DFT results

According to r²SCAN+rVV10, a stack of MoS2, WS2 and WS2 (bottom to top) in AbA BcB CbC stacking (sites lettered from the bottom, anions in capitals, strained to a common lattice) (remark: not checked against measurements) has a transferred electron density Δn from layer 1 (lower) to layer 2 (upper) of 0.69 ×10¹² cm⁻² and a transferred electron density Δn from layer 2 (lower) to layer 3 (upper) of 0.04 ×10¹² cm⁻². At the r²SCAN+rVV10 level, a stack of WSe2, MoSe2 and WSe2 (bottom to top) in AbA BcB CaC stacking (sites lettered from the bottom, anions in capitals, strained to a common lattice) (remark: not checked against measurements) shows a transferred electron density Δn from layer 1 (lower) to layer 2 (upper) of 2.42 ×10¹² cm⁻² and a transferred electron density Δn from layer 2 (lower) to layer 3 (upper) of 0.46 ×10¹² cm⁻².